Calculated properties

formula, symmetry, case, theory, result
rhombohedral Rh2AlIn, "R-3m, #166", 4 + 4 superlattice, DFT-r2SCAN, V/N 14.9 Å3/atom
TaPt2, Cmcm, -, DFT-r2SCAN, D(E) averaged from about 0.4 eV below to about 0.4 eV above E_F 0.365 states/eV per atom
rhombohedral Zr3N, "R-3c, #167", -, DFT-PBEsol, V/N 17.7 Å3/atom
Ca2Sn4Se3S3, P2/m, 1 + 1 superlattice, DFT-PBEsol, Voigt–Reuss–Hill shear modulus 31.78 GPa; E_Hill 80.49 GPa; ν_H 0.266; polycrystalline longitudinal sound velocity 4.513 km s⁻¹; shear sound speed (polycrystalline) 2.547 km s⁻¹; elastic-constant Debye temperature T_D 288.1 K